formula; symmetry; method; elastic constant C44 [GPa]; Poisson's ratio from the Hill-averaged bulk and shear moduli; polycrystalline P-wave velocity [km/s]; polycrystalline transverse sound velocity [km/s]; θD from elastic constants [K]
rhombohedral Ti3NbN4; R-3m, no. 166; PET-OMat-S (machine-learned potential); 169.8; 0.284; 8.657; 4.752; 732.9